Computed values

At the r2SCAN+rVV10 level, SrTe(100) (Fm3̄m)/PbTe(100) (Fm3̄m), fit 2 shows a work of separation of 0.379 J m⁻², a smallest cross-interface atomic separation of 3.30 Å and an interface dipole Δ of -0.347 eV.
According to r2SCAN+rVV10, WC(101̄0) (P6̄m2)/WSi₂(001) (I4/mmm) has a work of separation of 3.63 J m⁻², a smallest cross-interface atomic separation of 1.83 Å and a ΔΦ (WC relative to WSi₂) of 0.836 eV.
According to r2SCAN+rVV10, TaIr₃(110) (Pm3̄m)/NbSi₂(101̄0) (P6₂22), fit 2 has a work of separation of 6.53 J m⁻², a smallest cross-interface atomic separation of 2.44 Å and a ΔΦ (TaIr₃ relative to NbSi₂) of -0.193 eV.
At the r2SCAN+rVV10 level, ZnS(111)A (F4̄3m)/GaSe(0001) (P6₃/mmc) shows a work of separation of 0.376 J m⁻², a smallest cross-interface atomic separation of 2.96 Å and an interface dipole Δ of 0.603 eV.
According to r2SCAN+rVV10, BeAl₂O₄(101) (Pnma)/GaN(112̄0) (P6₃mc) has a work of separation of 1.50 J m⁻², a smallest cross-interface atomic separation of 1.63 Å and an interface dipole Δ of -0.799 eV.
According to r2SCAN+rVV10, F-43m ZnS(100) on P63mc ZnO(11-20) has a work of separation of 1.41 J m⁻², a smallest cross-interface atomic separation of 1.92 Å and an interface dipole Δ of -0.416 eV.
According to r2SCAN+rVV10, SnSe₂(0001) (P3̄m1)/BaTiSi₃O₉(0001) (P6̄c2) has a work of separation of 0.300 J m⁻², a smallest cross-interface atomic separation of 2.85 Å and an interface dipole Δ of -0.0190 eV.
At the r2SCAN+rVV10 level, Au(001)/BaO-terminated cubic perovskite-type BaZrO₃(001) (remark: this method failed a lab check: a work of adhesion's change between two substrates) shows a work of separation of 0.900 J m⁻², a work of adhesion Wad (at most 2γ_metal) of 0.902 J m⁻² and an equilibrium wetting angle θeq of 111 degrees.